Calculated properties

We ran DFT-r2SCAN on Ca₃Zn [Pnma, no. 62] and found that its imaginary part of the dielectric constant due to interband transitions at 3 eV is 1.9 and its imaginary part of the dielectric constant due to interband transitions at 5 eV is 3.2.
When Ba₃YbNb₂O₉ [P3̄m1, no. 164] is calculated with DFT-r2SCAN, the magnetisation μ0M is 0.004 T and the spin polarization ratio at the Fermi level is -73 %.